Computed values

| compound | symmetry | method | result |
|---|---|---|---|
| Ca2PbCl6 | P-31m | r2SCAN+rVV10 | ab-plane hole mass 0.84 mₑ; hole effective mass along the c axis 0.90 mₑ |
| C2H9Cl2N5 | P21/c, No. 14 | r2SCAN+rVV10 shifted to the HSE06 gap | direct optical absorption onset E_onset at 1 μm⁻¹ 5.25 eV; calculated excess of the optical onset over the energy gap 0.12 eV; direct optical absorption onset E_onset at 10 μm⁻¹ 5.52 eV; α_dir(589 nm) 0.00 per μm; ideal PCE at 0.5 μm absorber thickness (direct transitions only) 0.0 % |